Calculated properties

Compound, Symmetry, Case, Functional, Result
Ir2Ca2Si, C2/c, "neutral calcium vacancy (VCa), Ca-rich", r2SCAN, E_f 2.71 eV
PNF2(1 1 0), Cmc21, "top layer F, then F and P, from the bulk band edges", r2SCAN+rVV10, EA 1.39 eV